Formula; System; Method; Remark; Energy of the proposed path's top above the separately adsorbed products [eV]
bond-breaking step O3* → O2* + oxygen adatom on ruthenium (0001) with a preadsorbed CH2CHCHCH2 density of 2.0 nm⁻²; periodic surface cell of 1.02 square nanometres; RPBE//rev-vdW-DF2; "an adsorbed state may be short-lived; no saddle, as the path falls straight to the products; a reactant or product has no intact minimum; further bonds break past the saddle"; 2.70